Formula; Symmetry; System; Method; Result
cubic LaPt₃S₄; Pm3̄n; -; r2SCAN; "Pt–S nearest-neighbor distance 2.38 Å; La–S nearest-neighbor distance 2.92 Å"
monoclinic Ba₂Pd₃As₂; P2₁/c; -; r2SCAN+rVV10; "bare plasma frequency ω_pl 1.16 eV; rms Fermi velocity ⟨v_F²⟩^(1/2) 2.97 ×10⁵ m/s; figure of merit ρ_0λ 117 ×10⁻¹⁶ Ω m²; smallest intraband plasma frequency 0.76 eV; max. plasma freq. 1.50 eV; resistivity × MFP along the best axis 81.0 ×10⁻¹⁶ Ω m²"
orthorhombic LaSn₂; Cmmm; 119Sn Mössbauer spectrum; r2SCAN; average isomer shift relative to CaSnO₃ or SnO₂ 2.27 mm/s
hexagonal Sc₃Mn₂Ge₃; P6₃/mcm; -; r2SCAN; "maximum local spin magnetic moment μ_spin within a sphere 3.81 Bohr magnetons; min E(other magnetic orders) − min E(altermagnetic orders) -86 meV per magnetic atom"
G-phase Sc₆Ni₁₆Ge₇; -; -; r2SCAN; "electron occupation of the 3d subshell per scandium atom 1.9; occupied Sc 3d band centre relative to E_F -2.21 eV; electron occupation of the 3d subshell per nickel atom 8.9; occupied Ni 3d band centre relative to E_F -2.10 eV; electron occupation of the 4s subshell per germanium atom 1.4; occupied Ge 4s band centre relative to E_F -9.98 eV"
monoclinic K₂PbCd₂Te₄; C2/m; -; r2SCAN+rVV10 shifted to the HSE06 gap; "index of refraction at 589 nm for light polarized 26° from the c-axis 3.12; refractive index at 589 nm for light polarized at 47° to a 3.13; real part of the refractive index for E ∥ b at 589 nm 3.15"
monoclinic KCaMnBr₅; C2/c; -; r2SCAN+U+rVV10; "electron DOS effective mass 1.3 mₑ; effective DOS N_c (T = 300 K) 3.7e+19 cm^-3; energy distance to the next-lowest conduction band with the same spin orientation 0.02 eV; effective mass of holes 4.0 mₑ; hole density-of-states effective mass 3.6 mₑ; effective density of states in the valence band at room temperature 1.7e+20 cm^-3"
orthorhombic NaNi₂CoF₈; Cmmm; -; r2SCAN+U; electron band mass 6.10 mₑ
triclinic C₁₀H₁₈AgN₃O₆; P1̄; -; r2SCAN+rVV10; E_f -0.35 eV per atom
trigonal HgHfS₂; P3m1; -; r2SCAN+rVV10 shifted to the HSE06 gap; "long-wavelength refractive index 3.19; high-frequency dielectric constant ε_∞ 10.2; index of refraction n for 589 nm light 3.34; long-wavelength birefringence 0.113; 589 nm birefringence 0.727; direct absorption edge (α = 1 μm⁻¹) 0.63 eV"
tetragonal Ni₂CuGa; P4/mmm; -; r2SCAN; "hyperbolic bandwidth 0.00 eV; avg. Im ε_inter for λ from 800 to 2500 nm 56"
cubic NbV₂Al; Fm3̄m; -; r2SCAN shifted to the HSE06 gap; "long-wavelength refractive index 5.29; high-frequency dielectric constant ε_∞ 28.0; index of refraction n for 589 nm light 5.43; direct absorption edge (α = 1 μm⁻¹) 1.33 eV; calculated onset–gap separation (E_onset − E_gap) 0.07 eV; direct absorption edge (α = 10 μm⁻¹) 1.37 eV"